DFT results

According to AM05, stannite-type copper cadmium tin sulfide (+1% uniaxial strain parallel to [110]) has a strain energy of 0.499 meV/atom and a σ (uniaxial, tension positive) of 0.747 GPa.

At the rev-vdW-DF2 level, InAlSe3 (Cmc21) (under biaxial strain of +3% in the (010) plane) shows a strain energy of 13.90 meV/atom and an average in-plane normal stress (+ tensile, − compressive) of 2.782 GPa.

At the r2SCAN meta-GGA level, Hg3Zn2Se5 (Cm) (uniaxially strained by +3% along [100], zero transverse strain) shows a strain energy of 6.596 meV/atom and a σ (uniaxial, tension positive) of 2.631 GPa.

At the PET-OMAD-S (machine-learned potential) level, In3GaP3Sb (Cm) (-3% uniaxial strain parallel to [010]) shows a strain energy of 4.795 meV/atom and a σ (uniaxial, tension positive) of -1.983 GPa.

According to AM05, Hg5Se4Te (R3m) (-3% biaxial strain in the (0001) plane) has a strain energy of 12.89 meV/atom and an average in-plane normal stress (+ tensile, − compressive) of -2.306 GPa.

At the PET-OMAD-S (machine-learned potential) level, MgZn5O6 (C222) (under biaxial strain of -0.8% in the (010) plane) shows a strain energy of 0.507 meV/atom and an average in-plane normal stress (+ tensile, − compressive) of -0.853 GPa.

According to DFT (PBEsol), Ge4SPoTe2 (Fmm2) (under biaxial strain of +1.6% in the (001) plane) has a strain energy of 4.137 meV/atom and an average in-plane normal stress (+ tensile, − compressive) of 1.626 GPa.

At the SevenNet-0+D3(BJ) (machine-learned potential) level, Mg2Hg3Zn2Te7 (R3m) (-1.5% biaxial strain in the (10-10) plane) shows a strain energy of 2.214 meV/atom and an average in-plane normal stress (+ tensile, − compressive) of -0.730 GPa.

At the r2SCAN meta-GGA level, Ba2TlSbO6 (Fm-3m) (under biaxial strain of -4.5% in the (001) plane) shows a strain energy of 57.94 meV/atom and an average in-plane normal stress (+ tensile, − compressive) of -15.28 GPa.

According to HSE06+D3(BJ), Si2C3 (Imma) (ε_biax = +2.4% in the (010) plane, all other strains zero) has a strain energy of 25.75 meV/atom and an average in-plane normal stress (+ tensile, − compressive) of 15.49 GPa.

According to DFT (PBEsol), Sn5STe4 (R3m) (under biaxial strain of +2% in the (11-20) plane) has a strain energy of 4.840 meV/atom and an average in-plane normal stress (+ tensile, − compressive) of 1.318 GPa.

According to PET-MAD-S 1.6 (machine-learned potential), LaZn2GeC (Cmcm) (+1.6% biaxial strain in the (001) plane) has a strain energy of 3.863 meV/atom and an average in-plane normal stress (+ tensile, − compressive) of 2.225 GPa.